Simulation summary

Y₅SiS₅ (C2/m) / r2SCAN meta-GGA / shortest Y–S distance: 2.72 angstrom / shortest Y–Si distance: 2.78 angstrom
K₂MgThTe₄ (P2/m) / r²SCAN+rVV10 / shortest Mg–Te distance: 3.04 angstrom / shortest Th–Te distance: 3.11 angstrom / shortest K–Te distance: 3.44 angstrom
Ce₂YbPdPt₂Sn₃ (Amm2) / r2SCAN meta-GGA / shortest Pd–Sn distance: 2.79 angstrom / shortest Pt–Sn distance: 2.85 angstrom / shortest Ce–Pt distance: 3.05 angstrom / shortest Yb–Pt distance: 3.09 angstrom
Li₂Ca₂Si₅O₁₃ (P1̄) / r2SCAN meta-GGA / shortest Si–O distance: 1.59 angstrom / shortest Li–O distance: 1.82 angstrom / shortest Ca–O distance: 2.26 angstrom